DFT results

Formula; Symmetry; Case; Method; Remark; Specific surface energy [J/m²]
BBe3N3 (10-11) surface; No. 160; -; r²SCAN; -; 1.2
zirconium nickel silicide Zr3Ni2Si3; No. 62; (201)-oriented surface, nonmagnetic calculation; r²SCAN; -; 1.8
Ag2ZnSiTe4; I-4; (102) surface; r²SCAN; -; 0.3
CuNb2O6; P21/c; (001) surface; r²SCAN; -; 0.7
YHfPd6 intermetallic; No. 194; (10-11)-oriented surface; r²SCAN; -; 1.8
Sr4Bi2Te; I-42d; (112) surface; r²SCAN+rVV10; may be polar; 0.7
nickel boride Ni3B; No. 62; (031)-oriented surface, nonmagnetic calculation; r²SCAN+rVV10; -; 2.9
cesium lanthanum tin telluride CsLa3SnTe3; No. 10; (001)-oriented surface; r²SCAN+rVV10; -; 0.4
iridium indium telluride Ir3In6Te; No. 42; (311)-oriented surface; r²SCAN; -; 1.0
CaBe2Ge2-type Ir2NdSi2 (101) surface; -; -; r²SCAN; -; 1.8
Zr2Ni2Sn intermetallic; No. 127; (111)-oriented surface, nonmagnetic calculation; r²SCAN; -; 1.8
calcium magnesium manganese oxide CaMg5MnO8; No. 71; (001)-oriented surface; r²SCAN; -; 0.9
Ba3Br2Ca4H12 (0001) surface; No. 174; -; r²SCAN; -; 0.6
lanthanum iridium oxide La31IrO48; No. 148; (01-12)-oriented surface; r²SCAN; -; 0.9
gold bismuth antimonide Au5Bi2Sb4; No. 15; (100)-oriented surface; r²SCAN+D4; -; 0.5
strontium bismuth aluminum oxide Sr2BiAlO6; No. 14; (001)-oriented surface; r²SCAN; -; 0.9
potassium silver bismuth selenide K4AgBiSe; No. 74; (112)-oriented surface; r²SCAN+rVV10; may be polar; 0.4
CaO3Po (11-20) surface; No. 161; -; r²SCAN; -; 0.7
Zr3Re5Os intermetallic; No. 148; (01-15)-oriented surface; r²SCAN; -; 3.0
CaInSe8Y3Zn (111) surface; No. 31; -; r²SCAN+rVV10; -; 0.6
scandium vanadium carbide Sc4V6C9; No. 10; (211)-oriented surface; r²SCAN; -; 1.3
sodium magnesium tin sulfide Na2MgSnS4; No. 10; (111)-oriented surface; r²SCAN+rVV10; -; 0.4
α-PbO2-type GeO2 (110) surface; -; -; r²SCAN; -; 1.4
Tm5Ru2 intermetallic; No. 15; (111)-oriented surface; r²SCAN; -; 1.1
nickel gallium silicide Ni2GaSi3; No. 20; (111)-oriented surface, nonmagnetic calculation; r²SCAN; -; 1.4
B4CKN3 (0001) surface; No. 187; -; r²SCAN; -; 0.3
calcium bismuth oxide CaBi2O4; No. 12; (100)-oriented surface; r²SCAN+U; -; 0.1
indium aluminum arsenide In4AlAs5; No. 119; (001)-oriented surface; r²SCAN; -; 0.8
Ti6TaRu7 intermetallic; No. 148; (10-10)-oriented surface; r²SCAN; -; 2.8
scandium titanium silicide ScTiSi; No. 129; (001)-oriented surface; r²SCAN; -; 1.0
Co3NiPt5 intermetallic; No. 107; (105)-oriented surface; r²SCAN; -; 2.0
titanium copper germanide TiCuGe; No. 139; (112)-oriented surface; r²SCAN; -; 1.5